- Cd2Si2PAs3 in Cm, P1 order with 50% unlike pairs: LAK mean density of states in a window of roughly ±0.4 eV centred on E<sub>F</sub> 0.089 states/eV per atom
- TiMoSi<sub>6</sub>C<sub>8</sub> in R3m, at 5 gigapascals: r²SCAN mean density of states in a window of roughly ±0.4 eV centred on E<sub>F</sub> 0.136 states/eV per atom
- SrCu3O4 in Pm-3n: r²SCAN mean density of states in a window of roughly ±0.4 eV centred on E<sub>F</sub> 0.409 states/eV per atom
- Ni2AgS4 in P2/m: r²SCAN mean density of states in a window of roughly ±0.4 eV centred on E<sub>F</sub> 0.341 states/eV per atom